DFT results

Q: What does HSE06 hybrid DFT give for monoclinic (P21/c) HfO2 where La and Ge occupy 12.5% and 6.25% of the cation sites and compensating vacancies occupy 3.12% of the O sites (stress-free, one quasi-random Hf26La4Ge2O62 cell) (remark: the monoclinic phase is strongly distorted)?
A: The mean static relative permittivity at constant strain is 19.4, the smallest eigenvalue of the static εr tensor at zero strain change is 16.3, the middle principal static relative permittivity at fixed strain is 20.3 and the largest principal low-frequency dielectric constant, clamped (fixed strain) is 21.6.

Q: What does DFT-LDA give for Ce-substituted Pca2₁ ZrO2, 6.25% of cation sites ((001) film at -3% biaxial strain, one quasi-random Zr30Ce2O64 cell) (remark: not checked against measurements)?
A: The mean static relative permittivity at constant strain is 24.4, the static relative permittivity εr along the film normal at constant strain is 27.8, the one third of the trace of the optical dielectric tensor is 5.67, the κ along the long axis a (static, fixed strain) is 20.4, the static relative permittivity εr along the b axis at constant strain is 25.0 and the static k value along the polar c axis at fixed strain is 27.8.

Task: estimate the DFT (PBEsol) result for Hf0.5Zr0.5O2 in the tetragonal P42/nmc phase (clamped to the polar phase's (101) plane at +2% biaxial strain, in its own lowest orientation, one quasi-random Hf16Zr16O64 cell) (remark: the same calculation in r2SCAN+rVV10 missed its lab check; the tetragonal cell is distorted, and is tetragonal only on average).
Answer: mean static relative permittivity at constant strain 35.9, static relative permittivity perpendicular to the film plane, strain held fixed, 4-fold axis inclined about 45° to the normal 30.6, smallest eigenvalue of the static εr tensor at zero strain change 20.0, middle principal static relative permittivity at fixed strain 41.7 and largest principal low-frequency dielectric constant, clamped (fixed strain) 46.0

Q: What does DFT (PBEsol) give for polar orthorhombic (Pca21) ZrO2 with Mn on 9.38% of the cation sites and compensating vacancies on 4.69% of the O sites (stress-free, one quasi-random Zr29Mn3O61 cell) (remark: a more distorted form of the stress-free polar phase is lower)?
A: The mean static relative permittivity at constant strain is 28.0, the κ along the long axis a (static, fixed strain) is 23.2, the static relative permittivity εr along the b axis at constant strain is 27.8 and the static k value along the polar c axis at fixed strain is 33.1.

Task: estimate the DFT (PBEsol) result for monoclinic (P21/c) HfO2 with Sr on 3.12% of the cation sites and compensating vacancies on 1.56% of the O sites (clamped to the polar phase's (111) plane at +2% biaxial strain, in its own lowest orientation, one quasi-random Hf31SrO63 cell) (remark: not checked against measurements).
Answer: mean static relative permittivity at constant strain 19.3, static κ normal to the film at fixed strain, with the long axis about 55° and the 2-fold axis about 55° off the film normal and the normal in the obtuse angle 20.4, one third of the trace of the optical dielectric tensor 5.05, smallest eigenvalue of the static εr tensor at zero strain change 16.1, middle principal static relative permittivity at fixed strain 20.7 and largest principal low-frequency dielectric constant, clamped (fixed strain) 21.1

Q: What does r2SCAN+rVV10 give for charge-compensated Sc-doped tetragonal Hf0.5Zr0.5O2 (P42/nmc) with Sc on 6.25% of cation sites and vacancies on 1.56% of O sites (clamped to the polar phase's (001) plane at -1% biaxial strain, in its own lowest orientation, one quasi-random Hf15Zr15Sc2O63 cell) (remark: this method missed its lab check)?
A: The mean static relative permittivity at constant strain is 47.8, the clamped out-of-plane static dielectric constant with the c axis lying in the film plane is 64.3, the smallest eigenvalue of the static εr tensor at zero strain change is 18.8, the middle principal static relative permittivity at fixed strain is 58.2 and the largest principal low-frequency dielectric constant, clamped (fixed strain) is 66.5.

Q: What does r2SCAN+rVV10 give for tetragonal P42/nmc Hf0.5Zr0.5O2 with Ce substituting 6.25% of the cations (clamped to the polar phase's (001) plane at -2% biaxial strain, in its own lowest orientation, one quasi-random Hf15Zr15Ce2O64 cell) (remark: this method missed its lab check)?
A: The mean static relative permittivity at constant strain is 40.8, the clamped out-of-plane static dielectric constant with the c axis lying in the film plane is 53.6, the smallest eigenvalue of the static εr tensor at zero strain change is 19.5, the middle principal static relative permittivity at fixed strain is 49.1 and the largest principal low-frequency dielectric constant, clamped (fixed strain) is 53.7.

Q: What does HSE06 hybrid DFT give for polar orthorhombic Hf0.5Zr0.5O2 (space group Pca2_1) with 12.5% of the cations replaced by Sc and 12.5% by Nb (stress-free, one quasi-random Hf12Zr12Sc4Nb4O64 cell)?
A: The mean static relative permittivity at constant strain is 24.8, the κ along the long axis a (static, fixed strain) is 21.2, the static relative permittivity εr along the b axis at constant strain is 26.8 and the static k value along the polar c axis at fixed strain is 26.4.

Q: What does r2SCAN meta-GGA give for P21/c HfO2 with 6.25% of the cations replaced by Al and 6.25% by P (stress-free, one quasi-random Hf28Al2P2O64 cell)?
A: The mean static relative permittivity at constant strain is 17.0, the smallest eigenvalue of the static εr tensor at zero strain change is 14.5, the middle principal static relative permittivity at fixed strain is 16.8 and the largest principal low-frequency dielectric constant, clamped (fixed strain) is 19.7.

Q: What does r2SCAN+rVV10 give for polar orthorhombic (Pca21) HfO2 with Ca on 3.12% of the cation sites and compensating vacancies on 1.56% of the O sites ((001) film at +3% biaxial strain, one quasi-random Hf31CaO63 cell) (remark: not checked against measurements)?
A: The mean static relative permittivity at constant strain is 25.2, the static relative permittivity εr along the film normal at constant strain is 26.4, the one third of the trace of the optical dielectric tensor is 4.64, the κ along the long axis a (static, fixed strain) is 20.4, the static relative permittivity εr along the b axis at constant strain is 28.8 and the static k value along the polar c axis at fixed strain is 26.4.

Q: What does r2SCAN+rVV10 give for Sc-doped m-ZrO2 (P21/c), 6.25 cat% Sc, with 1.56% compensating O vacancies (clamped to the polar phase's (001) plane at +1% biaxial strain, in its own lowest orientation, one quasi-random Zr30Sc2O63 cell) (remark: not checked against measurements)?
A: The mean static relative permittivity at constant strain is 20.1, the clamped static out-of-plane κ for the long axis along the film normal and the 2-fold axis in the film plane is 16.8, the one third of the trace of the optical dielectric tensor is 4.86, the smallest eigenvalue of the static εr tensor at zero strain change is 16.6, the middle principal static relative permittivity at fixed strain is 21.7 and the largest principal low-frequency dielectric constant, clamped (fixed strain) is 22.0.

Q: What does r2SCAN meta-GGA give for charge-compensated Ba-doped tetragonal Hf0.5Zr0.5O2 (P42/nmc) with Ba on 3.12% of cation sites and vacancies on 1.56% of O sites (clamped to the polar phase's (111) plane at 0% biaxial strain, in its own lowest orientation, one quasi-random Zr16Hf15BaO63 cell) (remark: the same calculation in r2SCAN+rVV10 missed its lab check; the tetragonal cell is distorted, and is tetragonal only on average)?
A: The mean static relative permittivity at constant strain is 34.4, the static relative permittivity perpendicular to the film plane, strain held fixed, 4-fold axis inclined about 55° to the normal is 30.6, the smallest eigenvalue of the static εr tensor at zero strain change is 28.2, the middle principal static relative permittivity at fixed strain is 30.4 and the largest principal low-frequency dielectric constant, clamped (fixed strain) is 44.5.

Task: estimate the DFT-LDA result for Ruddlesden-Popper-type Sr3Zr2O7 ((001) film at 0% biaxial strain, space group Cmc21, the ideal Ruddlesden-Popper cell's axes a ≤ b, single domain at 0 K and fixed strain) (remark: not checked against measurements).
Answer: ⟨εs⟩ 25.5, static relative permittivity along the film normal 18.2, static dielectric constant along a 29.1, static relative permittivity along the b axis 29.1 and static permittivity εc 18.2

Q: What does DFT (PBEsol) give for the tetragonal polymorph of ZrO2 (P42/nmc) with 12.5% of its cation sites taken by Y and 6.25% by Mo (stress-free, one quasi-random Zr26Y4Mo2O64 cell) (remark: the same calculation in r2SCAN+rVV10 missed its lab check; the tetragonal cell is distorted, and is tetragonal only on average)?
A: The mean static relative permittivity at constant strain is 36.8, the smallest eigenvalue of the static εr tensor at zero strain change is 25.8, the middle principal static relative permittivity at fixed strain is 39.1 and the largest principal low-frequency dielectric constant, clamped (fixed strain) is 45.5.

Q: What does r2SCAN+rVV10 give for charge-compensated Lu-doped tetragonal Hf0.5Zr0.5O2 (P42/nmc) with Lu on 18.8% of cation sites and vacancies on 4.69% of O sites (stress-free, one quasi-random Hf13Zr13Lu6O61 cell) (remark: this method missed its lab check; nearer to cubic than to tetragonal)?
A: The mean static relative permittivity at constant strain is 31.1, the smallest eigenvalue of the static εr tensor at zero strain change is 27.4, the middle principal static relative permittivity at fixed strain is 29.4 and the largest principal low-frequency dielectric constant, clamped (fixed strain) is 36.6.

Q: What does DFT (PBEsol) give for La,Ga-codoped t-Hf0.5Zr0.5O2 (P42/nmc) with 6.25% La and 6.25% Ga on the cation sublattice and 3.12% of O sites vacant for charge compensation (stress-free, one quasi-random Hf14Zr14La2Ga2O62 cell) (remark: the same calculation in r2SCAN+rVV10 missed its lab check; the tetragonal cell is distorted, and is tetragonal only on average; the cell is held, and may deform if free)?
A: The mean static relative permittivity at constant strain is 33.4, the smallest eigenvalue of the static εr tensor at zero strain change is 25.5, the middle principal static relative permittivity at fixed strain is 33.5 and the largest principal low-frequency dielectric constant, clamped (fixed strain) is 41.3.

Task: estimate the DFT-LDA result for polar orthorhombic (Pca21) ZrO2 ((011) film at -3% biaxial strain) (remark: not checked against measurements).
Answer: mean static relative permittivity at constant strain 24.3, static relative permittivity εr along the film normal at constant strain 25.6, one third of the trace of the optical dielectric tensor 5.52, κ along the long axis a (static, fixed strain) 19.7, static relative permittivity εr along the b axis at constant strain 25.8 and static k value along the polar c axis at fixed strain 27.5

Task: estimate the r2SCAN+rVV10 result for monoclinic (P21/c) HfO2 with Zr on 25% of the cation sites, with the dopants filling adjacent cation planes in turn, normal to the polar phase's c axis (stress-free, Hf24Zr8O64 cell).
Answer: mean static relative permittivity at constant strain 17.9, smallest eigenvalue of the static εr tensor at zero strain change 14.6, middle principal static relative permittivity at fixed strain 18.6 and largest principal low-frequency dielectric constant, clamped (fixed strain) 20.4

Q: What does HSE06 hybrid DFT give for tetragonal (P42/nmc) ZrO2 with Cd on 3.12% of the cation sites and compensating vacancies on 1.56% of the O sites (stress-free, one quasi-random Zr31CdO63 cell) (remark: the same calculation in r2SCAN+rVV10 missed its lab check)?
A: The mean static relative permittivity at constant strain is 51.8, the smallest eigenvalue of the static εr tensor at zero strain change is 19.5, the middle principal static relative permittivity at fixed strain is 66.9 and the largest principal low-frequency dielectric constant, clamped (fixed strain) is 68.9.

Q: What does r2SCAN+rVV10 give for polar orthorhombic (Pca21) ZrO2 with Mg on 3.12% of the cation sites and compensating vacancies on 1.56% of the O sites ((001) film at +1% biaxial strain, one quasi-random Zr31MgO63 cell) (remark: not checked against measurements)?
A: The mean static relative permittivity at constant strain is 25.9, the static relative permittivity εr along the film normal at constant strain is 28.1, the one third of the trace of the optical dielectric tensor is 4.97, the κ along the long axis a (static, fixed strain) is 21.6, the static relative permittivity εr along the b axis at constant strain is 28.0 and the static k value along the polar c axis at fixed strain is 28.1.

Task: estimate the r2SCAN+rVV10 result for Y,Ti-codoped t-Hf0.5Zr0.5O2 (P42/nmc) with 6.25% Y and 3.12% Ti on the cation sublattice and 1.56% of O sites vacant for charge compensation (stress-free, one quasi-random Zr15Hf14Y2TiO63 cell) (remark: this method missed its lab check).
Answer: mean static relative permittivity at constant strain 38.9, smallest eigenvalue of the static εr tensor at zero strain change 21.2, middle principal static relative permittivity at fixed strain 46.1 and largest principal low-frequency dielectric constant, clamped (fixed strain) 49.3

Task: estimate the DFT-LDA result for monoclinic (P21/c) ZrO2 with Ti on 6.25% of the cation sites (clamped to the polar phase's (001) plane at +2% biaxial strain, in its own lowest orientation, one quasi-random Zr30Ti2O64 cell) (remark: not checked against measurements).
Answer: mean static relative permittivity at constant strain 20.3, static out-of-plane κ at fixed strain, long and twofold axes in the film plane 23.5, one third of the trace of the optical dielectric tensor 5.39, smallest eigenvalue of the static εr tensor at zero strain change 16.8, middle principal static relative permittivity at fixed strain 20.6 and largest principal low-frequency dielectric constant, clamped (fixed strain) 23.5

Q: What does r2SCAN meta-GGA give for P21/c ZrO2 with 6.25% of the cations replaced by La and 6.25% by V (stress-free, one quasi-random Zr28La2V2O64 cell)?
A: The mean static relative permittivity at constant strain is 22.9, the smallest eigenvalue of the static εr tensor at zero strain change is 17.6, the middle principal static relative permittivity at fixed strain is 23.9 and the largest principal low-frequency dielectric constant, clamped (fixed strain) is 27.2.

Task: estimate the HSE06 hybrid DFT result for charge-compensated Ca-doped tetragonal ZrO2 (P42/nmc) with Ca on 3.12% of cation sites and vacancies on 1.56% of O sites (stress-free, one quasi-random Zr31CaO63 cell) (remark: the same calculation in r2SCAN+rVV10 missed its lab check).
Answer: mean static relative permittivity at constant strain 49.9, smallest eigenvalue of the static εr tensor at zero strain change 20.0, middle principal static relative permittivity at fixed strain 61.6 and largest principal low-frequency dielectric constant, clamped (fixed strain) 68.1

Q: What does DFT-LDA give for (Ga + Ta)-doped rutile TiO2 (8-f.u. cell, Ti sites substituted with 1 Ga and 1 Ta) (lowest arrangement found, stress-free, space group Cm, the ideal rutile cell's axes a ≤ b, single domain at 0 K and fixed strain) (remark: the same calculation in r2SCAN+rVV10 missed its lab check; the cell is polar, so this may be a frozen ferroelectric's response; undoped rutile TiO2 comes out much too soft)?
A: The ⟨εs⟩ is 121, the static dielectric constant along a is 131, the static relative permittivity along the b axis is 131 and the static permittivity εc is 101.

Q: What does r2SCAN meta-GGA give for monoclinic (P21/c) ZrO2 with Ba on 9.38% of the cation sites and compensating vacancies on 4.69% of the O sites (stress-free, one quasi-random Zr29Ba3O61 cell)?
A: The mean static relative permittivity at constant strain is 21.2, the smallest eigenvalue of the static εr tensor at zero strain change is 17.8, the middle principal static relative permittivity at fixed strain is 22.8 and the largest principal low-frequency dielectric constant, clamped (fixed strain) is 23.1.

Task: estimate the DFT-LDA result for tetragonal (P42/nmc) ZrO2 with Ta on 12.5% of the cation sites and compensating vacancies on 3.12% of the cation sites (stress-free, one quasi-random Zr27Ta4O64 cell) (remark: the same calculation in r2SCAN+rVV10 missed its lab check; the tetragonal cell is distorted, and is tetragonal only on average).
Answer: mean static relative permittivity at constant strain 37.2, smallest eigenvalue of the static εr tensor at zero strain change 25.0, middle principal static relative permittivity at fixed strain 41.6 and largest principal low-frequency dielectric constant, clamped (fixed strain) 44.9

Q: What does DFT-LDA give for m-ZrO2 (space group P21/c) with substitutional Ta at 6.25% of cation sites and N at 3.12% of anion sites (stress-free, one quasi-random Zr30Ta2O62N2 cell)?
A: The mean static relative permittivity at constant strain is 20.1, the smallest eigenvalue of the static εr tensor at zero strain change is 16.2, the middle principal static relative permittivity at fixed strain is 21.3 and the largest principal low-frequency dielectric constant, clamped (fixed strain) is 22.6.

Q: What does DFT-LDA give for Ruddlesden-Popper Ba2HfO4 ((001) film at 0% biaxial strain, space group I4/mmm, the ideal Ruddlesden-Popper cell's axes a ≤ b, single domain at 0 K and fixed strain) (remark: not checked against measurements)?
A: The ⟨εs⟩ is 33.1, the static relative permittivity along the film normal is 18.8, the static dielectric constant along a is 40.3, the static relative permittivity along the b axis is 40.3 and the static permittivity εc is 18.8.

Q: What does DFT (PBEsol) give for perovskite-type SrTiO3 in which hafnium replaces 1 of the titanium atoms in 4 formula units ((110) film at 0% biaxial strain, space group P1, pseudocubic axes a ≤ b, single domain at 0 K and fixed strain) (remark: the same calculation in r2SCAN+rVV10 missed its lab check; a very soft mode makes the permittivity uncertain normal to the film; for one orientation of the dopants; the cell is polar, so this may be a frozen ferroelectric's response; omits the quantum motion that keeps real SrTiO3 non-polar)?
A: The ⟨εs⟩ is 78.8, the static relative permittivity along the film normal is 82.6, the static dielectric constant along a is 84.6, the static relative permittivity along the b axis is 97.6 and the static permittivity εc is 54.3.

Task: estimate the DFT (PBEsol) result for Mn-doped m-HfO2 (P21/c), 3.12 cat% Mn, with 1.56% compensating O vacancies (stress-free, one quasi-random Hf31MnO63 cell).
Answer: mean static relative permittivity at constant strain 18.1, smallest eigenvalue of the static εr tensor at zero strain change 15.2, middle principal static relative permittivity at fixed strain 18.8 and largest principal low-frequency dielectric constant, clamped (fixed strain) 20.3

Q: What does DFT-LDA give for P21/c HfO2 with 6.25% of the cations replaced by La and 6.25% by Ta (stress-free, one quasi-random Hf28La2Ta2O64 cell)?
A: The mean static relative permittivity at constant strain is 18.8, the smallest eigenvalue of the static εr tensor at zero strain change is 15.2, the middle principal static relative permittivity at fixed strain is 19.7 and the largest principal low-frequency dielectric constant, clamped (fixed strain) is 21.6.